Q: What does r2SCAN give for tetragonal RbCu4PoS2 in P4/mmm, tetragonal?
A: The V/N is 20.1 Å^3/atom.

Q: What does r2SCAN+rVV10 give for trigonal B2O3 in P32, trigonal?
A: The D_calc is 1.95 g/cm^3, the ΔE vs. competing phases is 48 meV/atom and the cohesive energy per atom is 6.76 eV/atom.
Measurements on B2O3 (amorphous) find a density of 1812 kg/m³ (298 K). Measurements on B2O3 (phase not stated) find a cohesive energy of 3145.7 kJ/mol (298 K, enthalpy of atomisation at 298.15 K).

Task: estimate the r2SCAN result for tetragonal CaRh2Si2 in I4/mmm, tetragonal.
Answer: ρ_ph(300 K) along the best-conducting direction (r2SCAN) 8.04 μΩ·cm, ρ_max/ρ_min over crystal directions in r2SCAN 1.63, ρ_ph(77 K) from Ziman's formula with r2SCAN 1.09 μΩ·cm, r2SCAN phonon-limited TCR at room temperature 0.402 % per K, electron transport lifetime τ_tr at room temperature (Drude model, r2SCAN) 21.4 fs and ħω_p (r²SCAN) 4.59 eV

Task: estimate the HSE06 result for LuCuSe2 in P3m1.
Answer: magnetic moment per atom 0.00 μ_B/atom

Q: What does HSE06 give for tetragonal LaAlN2 in P4/nmm, tetragonal?
A: The calculated band gap is 0.84 eV.

Q: What does r2SCAN give for monoclinic Na3YF6 in P21, monoclinic?
A: The V/N is 12.6 Å^3/atom.

Q: What does HISS give for trigonal BaIr2P2 in P3121, trigonal?
A: The band gap calculated with HISS is 0.60 eV and the calculated excess of the smallest direct bandgap over the fundamental bandgap at the HISS level is 0.00 eV.

Task: estimate the r2SCAN+D4 result for Mo2B2TeSe5 in P3m1.
Answer: electron effective mass for density of states calculations 1.62 m_e, minimum energy separation to the next conduction band for states near the CBM 0.16 eV, lightest principal electron mass 0.52 m_e, vertical energy gap from the conduction band edge to the next band up 0.16 eV, valence-band DOS effective mass 1.34 m_e and closest approach in energy of the top valence band to the next lower band around the VBM 0.00 eV

Task: estimate the r2SCAN result for orthorhombic BaTiO3.
Answer: D_calc 5.95 g/cm^3 and cohesive energy per atom 6.46 eV/atom
In experiments on BaTiO3 (perovskite, P4mm), the density is 6.02 g/cm³.

Q: What does r2SCAN+rVV10 give for NiP2S6 in P2?
A: The magnetic moment per atom is 0.00 μ_B/atom.

Task: estimate the r2SCAN+rVV10 result for trirutile ZnSb2O6.
Answer: magnetic moment per atom 0.00 μ_B/atom

Task: estimate the r2SCAN result for antifluorite Mg2C.
Answer: magnetic moment per atom 0.00 μ_B/atom

Q: What does r2SCAN+D4 give for TeO2 in P-421m?
A: The magnetic moment per atom is 0.00 μ_B/atom.

Q: What does r2SCAN+rVV10 give for SnO2 in Pnma?
A: The static dielectric constant is 8.9.
In experiments on SnO2 (P42/mnm), the static permittivity is 12.5.

Q: What does r2SCAN+rVV10 give for orthorhombic CsLuCdTe3 in Cmcm, orthorhombic?
A: The formation enthalpy is -1.25 eV/atom.

Q: What does r2SCAN give for tetragonal Cs2CaF4 in I4/mmm, tetragonal?
A: The static dielectric constant is 8.3.

Task: estimate the PBE result for cubic NbPdCu4 in F-43m, cubic.
Answer: D_calc 9.43 g/cm^3, ΔE vs. competing phases 26 meV/atom, cohesive energy per atom 4.22 eV/atom and N(E_F) 0.79 per eV per atom

Q: What does r2SCAN+rVV10 give for orthorhombic Sc2HfSe3S in Amm2, orthorhombic?
A: The magnetic moment per atom is 0.00 μ_B/atom.

Q: What does r2SCAN give for hexagonal BaH(BH4) in P63mc, hexagonal?
A: The magnetic moment per atom is 0.00 μ_B/atom.

Task: estimate the PBEsol result for tetragonal Y5Se4 in I4/m, tetragonal (wavelength: 633, thickness: 10).
Answer: average 700–1350 nm optical absorption per particle volume for a small spherical nanoparticle in water 6.4 μm² per μm³ and avg. imaginary dielectric constant from band-to-band transitions (800–2500 nm) 31.2

Q: What does PBEsol give for SrZn2O3 in Cmc21?
A: The calculated band gap is 1.63 eV.

Q: What does r2SCAN give for half-Heusler ZrIrSb?
A: The hole effective mass in the heaviest direction is 0.59 m_e, the energy separation to the next band at the valence band maximum is 0.00 eV, the minimum energy separation to the next conduction band for states near the CBM is 0.11 eV and the closest approach in energy of the top valence band to the next lower band around the VBM is 0.00 eV.

Task: estimate the r2SCAN+rVV10 result for trigonal Tl2Pd3AuSe6 in P-3m1, trigonal.
Answer: D_calc 8.55 g/cm^3, ΔE vs. competing phases 45 meV/atom, cohesive energy per atom 3.51 eV/atom and N(E_F) 0.56 per eV per atom

Task: estimate the PBEsol result for D022 NbAl3.
Answer: αK_T (PBEsol, 300 K) 3.51 MPa/K and absolute value of the mean linear thermal expansion coefficient at room temperature (PBEsol) 9.0 ppm/K